When Sc4TaP5 (space group Immm) is calculated with DFT-r2SCAN, the enthalpy of formation is -1.48 eV/atom.
When BaY2S2 (space group I4/mmm) is calculated with DFT (LDA), the enthalpy of formation is -1.57 eV/atom.